| Crystal | Space group | Functional | Theoretical band gap [eV] | experiment |
|---|---|---|---|---|
| cubic perovskite RbCaF$_3$ | - | HSE06 | 8.69 | band gap 10.9 eV |
| YAc$_2$GaO$_6$ | R$\bar{3}$ | HSE06 | 5.93 | - |
| cubic perovskite CsPbI$_3$ | - | HSE06 with spin-orbit coupling | 0.40 | - |
| CsBiO$_2$ | C2/c | DD-r2SCANH with spin-orbit coupling | 4.42 | - |
| LaNiAsN | P4/nmm | r2SCAN | 0.00 | - |
| Rb3KO2 | P21/m | r2SCAN | 2.36 | - |
| Y2HfO5 | Cmcm | HSE06 | 5.82 | - |
| CuHgO$_2$ | P2$_1$/c | r2SCAN | 0.53 | - |
| B$_2$PS | P$\bar{3}$m1 | DD-r2SCANH | 1.99 | - |
| LiBiSe$_2$ | P$\bar{3}$m1 | HSE06 | 1.56 | - |
| Cs3AuF4 | Pm-3m | HSE06 | 2.21 | - |
| K2IrCl6 | Fm-3m | HSE06 | 0.88 | - |
| Mn$_2$GeS$_4$ | Pnma | r2SCAN+rVV10 | 1.05 | - |
| WMoNi$_2$Ir$_2$ | P2$_1$/m | LDA | 0.00 | - |
| BaGa$_2$SnSe$_6$ | P1 | r2SCAN+rVV10 | 2.01 | BaGa2SnSe6 (trigonal, R3): band gap 1.95 eV |
| Rb$_2$Li$_2$SiO$_4$ | P$\bar{1}$ | an optimally tuned hybrid with spin-orbit coupling | 7.48 | - |